Calculated properties

r²SCAN+rVV10 predicts that CdClF [P4/nmm] has an electrons' distance to the next band at their edge of 1.70 eV, a holes' least distance to the next band, among the states near their edge of 0.17 eV, a hole mass in the lightest direction of 1.33 mₑ, a hole mass in the heaviest direction of 2.86 mₑ, a distance from the holes' edge to the other spin's of 0.00 eV and a holes' distance to the next band at their edge of 0.55 eV.

r²SCAN+rVV10 predicts that Na3Mg2SbO6 [C2/m] has an electrons' distance to the next band at their edge of 3.93 eV, a holes' least distance to the next band, among the states near their edge of 0.01 eV, a hole mass in the lightest direction of 4.08 mₑ, a hole mass in the heaviest direction of 8.58 mₑ, a distance from the holes' edge to the other spin's of 0.00 eV and a holes' distance to the next band at their edge of 0.25 eV.

r2SCAN meta-GGA predicts that RaSi2O5 [C2/c] has an electrons' distance to the next band at their edge of 1.35 eV, a holes' least distance to the next band, among the states near their edge of 0.00 eV, a hole mass in the lightest direction of 4.93 mₑ, a distance from the holes' edge to the other spin's of 0.00 eV and a holes' distance to the next band at their edge of 0.17 eV.

r²SCAN+rVV10 predicts that Cs2NaSbBr6 [Fm-3m] has an electrons' distance to the next band at their edge of 1.22 eV, a holes' least distance to the next band, among the states near their edge of 0.74 eV, a hole mass in the lightest direction of 1.92 mₑ, a hole mass in the heaviest direction of 1.92 mₑ, a distance from the holes' edge to the other spin's of 0.00 eV and a holes' distance to the next band at their edge of 1.10 eV.

r2SCAN meta-GGA predicts that Ga7Te10 [R32] has an electrons' distance to the next band at their edge of 0.10 eV, a holes' least distance to the next band, among the states near their edge of 0.05 eV, a hole mass in the lightest direction of 2.16 mₑ, a hole mass in the heaviest direction of 4.93 mₑ, a distance from the holes' edge to the other spin's of 0.00 eV and a holes' distance to the next band at their edge of 0.30 eV.

r²SCAN+rVV10 gives Cd2TeSe [P-4m2] an electrons' distance to the next band at their edge of 2.25 eV, a holes' least distance to the next band, among the states near their edge of 0.00 eV, a hole mass in the lightest direction of 0.55 mₑ, a hole mass in the heaviest direction of 0.70 mₑ, a distance from the holes' edge to the other spin's of 0.00 eV and a holes' distance to the next band at their edge of 0.00 eV.

r²SCAN+rVV10 predicts that AgZn2InTe4 [I-42m] has an electrons' distance to the next band at their edge of 1.29 eV, a holes' least distance to the next band, among the states near their edge of 0.00 eV, a hole mass in the lightest direction of 0.46 mₑ, a hole mass in the heaviest direction of 0.54 mₑ, a distance from the holes' edge to the other spin's of 0.00 eV and a holes' distance to the next band at their edge of 0.00 eV.

r²SCAN+rVV10 gives Ca3AlSb3 [Pnma] an electrons' distance to the next band at their edge of 0.23 eV, a holes' least distance to the next band, among the states near their edge of 0.00 eV, a hole mass in the lightest direction of 0.34 mₑ, a hole mass in the heaviest direction of 0.65 mₑ, a distance from the holes' edge to the other spin's of 0.00 eV and a holes' distance to the next band at their edge of 0.01 eV.